Calculated properties

HSE06 gives a two-dimensional (2D) nanosheet of GaS (gallium monosulfide) an EA of 3.5 eV.